Calculated properties

* MgHf2ZrC2N2 (space group I4/mmm, tetragonal): r2SCAN theoretical bandgap 0.00 eV
* Ba2NdN2 (space group Immm, orthorhombic): r2SCAN+rVV10 (remark: 4f levels left out) theoretical bandgap 0.00 eV
* Cs8Pb7HgBr24 (space group P-1, triclinic): DD-RSH-CAM with spin-orbit coupling theoretical bandgap 2.04 eV
* Bi2SiO4S (space group Pca21): HSE06 theoretical bandgap 3.28 eV
* Sr6Ni2AsCl5 (space group I4/mmm, tetragonal): r2SCAN+rVV10 theoretical bandgap 0.05 eV
* CaBi2O4 (space group P42/mbc, tetragonal): HSE06 theoretical bandgap 3.76 eV
* HgBe7Te8 (space group R3m, rhombohedral): G0W0 with spin-orbit coupling theoretical bandgap 1.35 eV
* CoNi3Pt2 (space group P2/c, monoclinic): r2SCAN theoretical bandgap 0.00 eV
* In(SeH)Se (space group Cc, monoclinic): HSE06 theoretical bandgap 2.17 eV
* Pb2Si23O47(O2) (space group P1): HSE06 theoretical bandgap 5.36 eV
* Ba4Sr4Ca4H5F19 (space group C2, monoclinic): HSE06 theoretical bandgap 5.96 eV
* KGd3O2NI3 (space group Fmmm): r2SCAN+rVV10 theoretical bandgap 2.53 eV
* YTa3N6 (space group P21/m, monoclinic): HSE06 theoretical bandgap 1.30 eV
* NaNbN2 (space group I-42d, tetragonal): HSE06 theoretical bandgap 3.43 eV
* Ni3InSn4Sb (space group P3m1): r2SCAN theoretical bandgap 0.00 eV
* NaMgCd3InO6 (space group C2, monoclinic): r2SCAN theoretical bandgap 1.39 eV
* Ca2WO5 (space group P21/c, monoclinic): HSE06 theoretical bandgap 4.24 eV
* ordered CaMg0.5Cd0.5S2 (space group P4/mmm, tetragonal): DD-RSH-CAM with spin-orbit coupling theoretical bandgap 1.95 eV
* K3Er2RhS6 (space group C2/m): HSE06 (remark: 4f levels left out) theoretical bandgap 2.82 eV
* Sr2Pa3Hf5N10 (space group C2/m): r2SCAN theoretical bandgap 0.00 eV
* Ba3Sn(PF6)8 (space group Amm2, orthorhombic): HSE06+D3 theoretical bandgap 7.55 eV
* LiBeAl3Si33C36 (space group Cm, monoclinic): DD-r2SCANH theoretical bandgap 3.37 eV
* LiBiO3 (space group R-3, rhombohedral): HSE06 theoretical bandgap 2.66 eV [experimental value: LiBiO3 (Pccn): band gap 1.63 eV]
* ReB3O8 (space group Amm2, orthorhombic): r2SCAN theoretical bandgap 3.67 eV
* Ra2RhH6 (space group Fm-3m, cubic): r2SCAN theoretical bandgap 0.00 eV
* AlGe2As (space group Pmn21, orthorhombic): r2SCAN+rVV10 theoretical bandgap 0.83 eV
* Er6IrI10 (space group P-1): r2SCAN+rVV10 (remark: 4f levels left out) theoretical bandgap 0.15 eV
* BaSrCaH4Cl2 (space group I4mm, tetragonal): HSE06 theoretical bandgap 3.46 eV
* Sm2Ge2O7 pyrochlore: HSE06 (remark: 4f levels left out) theoretical bandgap 4.66 eV
* RbInO2 (space group C2/c, monoclinic): HSE06 theoretical bandgap 3.25 eV
* BaPbTeIF (space group P4/nmm, tetragonal): HSE06 with spin-orbit coupling theoretical bandgap 0.97 eV
* BiGeTe3 (space group P-31m): r2SCAN+rVV10 theoretical bandgap 0.49 eV